First-principles data

crystal	case	method	remark	intrinsic-atomic-orbital (IAO) charge of N (ground state) [e]
non-crystalline Al2O3 layer over a non-crystalline InGaZnO4 underlayer	added N atom (bonded to 1 N at 1.35 Å and 2 Al at 1.88 to 2.02 Å; 1.1 Å into the amorphous Al2O3 from the interface) at an O vacancy with 2 N in place of 2 O beside it (charge +3; spin moment 1 μB; 0.5 Å into the amorphous Al2O3 from the interface) in a stack	HSE06	one small model of the interface; includes a wider rearrangement of the stack; an unsure alignment; atoms move off their sites	-0.49
Si2N2O on Si(001)	N atom (bonded to 3 Si at 1.69 to 1.78 Å; 4.3 Å from the defect's centre; 1.7 Å into the amorphous Si2N2O from the interface) at an N vacancy (charge +1; 0.7 Å into the amorphous Si2N2O from the interface) in a stack	HSE06	one small model of the interface; atoms move off their sites	-1.13